DFT results

tetragonal ordered Ba0.5Sr0.5ZrO3 (space group P4/mmm, no. 123) was studied in B3LYP, where its calculated smallest direct gap equals 5.256 eV.